With r2SCAN, we obtain for hexagonal Gd7Pt3 intermetallic (P63mc) a states at the Fermi level of 0.61 per eV per atom.